Computed values

[PET-OMat-S (machine-learned potential)] Mg2HgS2Te [Cmc21] (remark: without LO-TO splitting): highest zone-center phonon frequency = 331 cm⁻¹
[r2SCAN] TiGaCl6 [R-3] (remark: without LO-TO splitting): highest zone-center phonon frequency = 281 cm⁻¹